Computed values

scandium silver nitride (Sc3AgN) (space group C2/c, monoclinic), neutral N vacancy
functional: r2SCAN
total magnetic moment difference (cell with one vacancy minus perfect cell): 0.00 μ_B

PrTeCl (space group P4/nmm, tetragonal)
functional: r2SCAN+rVV10
ΔHf: -2.23 eV atom⁻¹

Ba16CuGe15Si16 (space group R3, rhombohedral)
functional: r2SCAN
theoretical electronic band gap: 0.00 eV

CsTeSe3 (space group P21/c)
functional: G0W0 with spin-orbit coupling
theoretical electronic band gap: 1.50 eV